First-principles data

## hydroxylated α-cristobalite SiO₂(101) (single silanols, 4.9 OH/nm²), band of the symmetric C-H stretch of CH3 bonded to O (3 modes per cell) at the reacting site before the step O-Hf(OMe)3* + H2O → O-Hf(OH)(OMe)2* + MeOH (earlier: Hf(OMe)4 monomer binds at O-H and loses OMe as MeOH), 1.6 nm² supercell
r2SCAN+rVV10 results
remark: such values missed their lab check in r2SCAN+rVV10
lowest harmonic frequency in the band: 2985 cm-1
harmonic frequency ω of the band's highest-frequency mode: 2991 cm-1